Calculated properties

Ta7Nb7V7C12P2 (R3), distant dopant pair by PBEsol+DMFT => largest paramagnetic-state d-shell local moment at long times 0.201 μB, maximum instantaneous local moment of a d shell 1.778 μB
YRu2BP (Cmcm) by PBEsol+DMFT => largest paramagnetic-state d-shell local moment at long times 0.068 μB, maximum instantaneous local moment of a d shell 1.490 μB, ratio of the quasiparticle effective mass to the band mass 1.108
chalcopyrite zinc germanium diphosphide (I-42d), Co_Ge, 1 in every 8 substituted by PBEsol+DMFT => largest paramagnetic-state d-shell local moment at long times 0.379 μB, maximum instantaneous local moment of a d shell 1.414 μB
CaMn2SnO6 (R3) by PBEsol+DMFT => largest paramagnetic-state d-shell local moment at long times 4.806 μB, maximum instantaneous local moment of a d shell 4.826 μB
NbMoO4 (I-4m2), neutral V_Mo, cell size N_atoms = 30 by PBEsol+DMFT => largest paramagnetic-state d-shell local moment at long times 0.548 μB, maximum instantaneous local moment of a d shell 1.689 μB
BaLaNi2As2 (P-3m1), Sn_As, 1 in every 8 substituted by PBEsol+DMFT => largest paramagnetic-state d-shell local moment at long times 0.150 μB, maximum instantaneous local moment of a d shell 0.981 μB
MnCo2Sn (Fm-3m) by PBEsol+DMFT => largest paramagnetic-state d-shell local moment at long times 3.561 μB, maximum instantaneous local moment of a d shell 3.709 μB
Sc4Ru3Fe (I4/mmm), (100) surface, 6.7 Å film by PBEsol+DMFT => largest paramagnetic-state d-shell local moment at long times 2.582 μB, maximum instantaneous local moment of a d shell 2.733 μB